DFT results

With r2SCAN, we obtain for a neutral Sc vacancy (V_{Sc}) (next to 2 Sc, 4 Si and 8 Zn) in Sc₂Zn₃Si (space group Fmmm) (36-atom supercell, referenced to the pure elements) a defect formation enthalpy ΔHf of 2.6 eV.
With HSE12s, we obtain for a Cl substitutional on P (Cl_{P}) in Ba₄GeP (space group P4/mmm) (1 out of 4) an average DOS within approximately ±0.4 eV of the Fermi level of 0.554 states/eV per atom.
With mTASK, we obtain for a W substitutional on Ag (W_{Ag}) in silver tetracyanoborate (AgBC₄N₄) (space group P4̄3m) (1 out of 4) a total spin magnetic moment of the cell of 0.992 Bohr magnetons and a largest single-site spin moment (m_max) of 0.303 Bohr magnetons.
With HSE06, we obtain for the (11-20) surface of IrB3 (space group P-6m2) (8.7 Å film) (remark: doubtful: it includes the strain energy of another functional's geometry) a specific surface energy of 2.0 J/m2.
Calculations on a neutral Ni vacancy in LaPdNiSb2 (space group P4/nmm) (30-atom cell, from the pure elements) with r2SCAN yield a defect formation enthalpy ΔHf of 0.6 eV.
Calculations on SrZn₂InGa (space group I4mm) with PBEsol (remark: without LO-TO splitting) yield a highest phonon wavenumber at q = 0 (without LO–TO splitting) of 184 1/cm.
Calculations on an In substitutional on Al (In_{Al}) in Co₂Al₂Si (space group P3̄m1) (1 out of 12) with r2SCAN yield an a-axis length of 3.874 angstrom, a cell parameter along the c axis of 4.957 angstrom, a ⟨dNN⟩ (dopant site, 11-fold coordination) of 2.709 angstrom and an atomic volume change ΔΩ/Ω0 of 1.731 %.
With SevenNet-0 (machine-learned potential), we obtain for SrPdAuAsSb (space group P4/nmm) an atomic volume of 24 Å³ per atom.